RbNaGe2As2 (P3m1)
functional: r2SCAN+rVV10
n(As 4s) per atom summed over filled states: 1.6
occupied As 4s band center relative to the valence band maximum: -10.97 eV
n(As 4p) per atom summed over filled states: 3.7
occupied As 4p band center relative to the valence band maximum: -3.20 eV

CeCmBr6 (Amm2)
functional: r2SCAN+rVV10
n(Br 4p) per atom summed over filled states: 5.3
occupied Br 4p band center relative to the valence band maximum: -3.08 eV